Computed values

1. the gas-phase dissociative ionization e⁻ + SnCl2Br2 → SnClBr2⁺ + Cl + 2 e⁻: CCSD(T)//ωB97X-D3(BJ) (remark: not checked against measurements) 0 K thermochemical threshold energy 11.88 eV
2. gas-phase reaction e + POCl₃ → POCl₂ + Cl⁺ + 2e: PBE0-D3(BJ)//ωB97X-D3(BJ) (remark: not checked against measurements) 0 K thermochemical threshold energy 16.59 eV
3. the gas-phase dissociative ionization e⁻ + RuH2F2 → RuH2F⁺ (rearranged) + F + 2 e⁻: ωB97M-V//ωB97X-D3(BJ) (remark: not checked against measurements) 0 K thermochemical threshold energy 13.07 eV
4. the gas-phase dissociative electron attachment e⁻ + AlO2 → AlO + O⁻: B2GP-PLYP-D3(BJ)//ωB97X-D3(BJ) (remark: not checked against measurements) 0 K thermochemical threshold energy 2.53 eV
5. gas-phase EI fragmentation SbClBr₂ + e⁻ → [SbBr₂]⁺ + Cl + 2e⁻: B2GP-PLYP-D3(BJ)//ωB97X-D3(BJ) (remark: not checked against measurements) 0 K thermochemical threshold energy 11.30 eV
6. the gas-phase ion-pair formation e⁻ + HNiPr2 → NHiPr⁺ (rearranged) + iPr⁻ + e⁻, parent molecule: diisopropylamine: B2GP-PLYP-D3(BJ)//ωB97X-D3(BJ) (remark: not checked against measurements) 0 K thermochemical threshold energy 8.47 eV
7. gas-phase dissociative ionization e⁻ + AlMe(NH2)2 → AlMe(NH2) + NH2⁺ + 2 e⁻: r2SCAN-D4//ωB97X-D3(BJ) (remark: not checked against measurements) 0 K thermochemical threshold energy 15.43 eV
8. gas-phase electron-impact dissociative ionization Fe(CO)₃(NH₃) + e⁻ → NH₃⁺ + Fe(CO)₃ + 2e⁻: PBE0-D3(BJ)//ωB97X-D3(BJ) (remark: not checked against measurements) 0 K thermochemical threshold energy 11.26 eV
9. gas-phase electron-impact dissociative ionization GeF(NH₂)₃ + e⁻ → NH₂⁺ + GeF(NH₂)₂ + 2e⁻: B2GP-PLYP-D3(BJ)//ωB97X-D3(BJ) (remark: not checked against measurements) 0 K thermochemical threshold energy 14.87 eV
10. electron-induced heterolytic cleavage InH₂(NH₂) → InH(NH₂)⁺ + H⁻ in the gas phase: CCSD(T)//ωB97X-D3(BJ) (remark: not checked against measurements; a structure keeps a stray imaginary mode) 0 K thermochemical threshold energy 9.00 eV
11. the gas-phase dissociative electron attachment e⁻ + AlEtCl → AlCl + C2H5⁻: B2GP-PLYP-D3(BJ)//ωB97X-D3(BJ) (remark: not checked against measurements) 0 K thermochemical threshold energy 1.56 eV
12. gas-phase dissociative electron attachment e⁻ + GaMe(dmae) → Ga(dmae) + CH3⁻, dmae: 2-dimethylaminoethoxo: B2GP-PLYP-D3(BJ)//ωB97X-D3(BJ) (remark: not checked against measurements) 0 K thermochemical threshold energy 1.09 eV